Sc4IrPd3 (P4/mmm) was studied in hybrid DFT (HSE06) (remark: doubtful), where its density of states within about 0.2 eV of the Fermi level equals 0.443 states/eV per atom.
Hf2NbCN (R3m) was studied in hybrid DFT (HSE06) (remark: doubtful: it includes the strain energy of another functional's geometry), where its formation energy equals -1.1 eV per atom.
Ca2MnN2 (C2/m) was studied in DFT (r2SCAN), where its magnetic moment equals 0.0 μB per atom.
Within DFT (PBEsol), Zr6Ti4MgAg (I4/mmm) is found to have a bulk modulus of 94 GPa.
La5TiAl2C2 (I4/mmm) was studied in DFT (PBEsol), where its volume equals 25 Å³ per atom.
W3PN2 (R32) was studied in DFT (r2SCAN), where its density of states within about 0.4 eV of the Fermi level equals 0.541 states/eV per atom.
Within DFT (PBEsol), Cu2CdTiS4 (I-42m) (uniaxial strain ε = -0.5% along [100]) is found to have a calculated smallest direct gap of 0.802 eV.
SnPb3STe2Se (Pm) was studied in DFT (PBEsol) (remark: doubtful: the gap is so narrow that the bands may be inverted), where its hole mass (harmonic mean over directions) equals 0.149 m_e.
ordered AsSbS1.5Se1.5 (R3m) was studied in HSE06+D3(BJ), where its calculated smallest direct gap equals 0.697 eV and its hole mass (harmonic mean over directions) equals 1.029 m_e.
ordered Nb0.5Ta0.5SiC2 (P3m1) (uniaxial strain ε = -2.4% along [11-20]) was studied in hybrid DFT (HSE06), where its volume equals 12 Å³ per atom.
ordered Ga0.5Al0.5BP2 (Amm2) (-1% (001) biaxial strain) was studied in DFT (r2SCAN), where its lowest optical phonon at the zone centre (negative if imaginary) equals 111.4 cm⁻¹.
ZrNb2ReS8 (P3m1) (-1.6% (0001) biaxial strain) was studied in rVV10 (remark: doubtful: the cells may be in different spin or electronic states, so their differences needn't come from the stated change), where its density of states within about 0.4 eV of the Fermi level equals 0.621 states/eV per atom, its spin polarisation near the Fermi level equals 2.56 % and its largest spin moment on one atom equals 0.207 μB.
Within hybrid DFT (HSE06), Ag3CuIn2 (Pm) (+1.5% shear, axes [001] and [010]) is found to have a calculated band gap of 0.0 eV.
HfSeTe (C2/m) was studied in hybrid DFT (HSE06), where its calculated smallest direct gap equals 0.575 eV.
Within SOGGA, Sn4PbSe5 (I4/m) (remark: without LO-TO splitting) is found to have a highest zone-center phonon of 132 cm⁻¹.
Within rVV10, ordered Sn0.75Ge0.25S0.5Se1.5 (P3m1) (+0.8% (0001) biaxial strain) is found to have a volume of 25 Å³ per atom.